## trigonal KGeO₆I [P312], +2.4% uniaxial deformation along [1-100], cell otherwise fixed
OFR2 results
computed energy band gap: 2.5 eV